compound	space group	system	method	result
Ga<sub>3</sub>P<sub>2</sub>As	I-4m2	-1% isotropic strain within the (001) plane	DD-r2SCANH	computed lowest direct bandgap 2.260 eV
CaReF<sub>6</sub>	R-3	+2% (11-20) biaxial strain, out-of-plane dimension fixed	HSE06	computed band gap E<sub>g</sub> 4.0 eV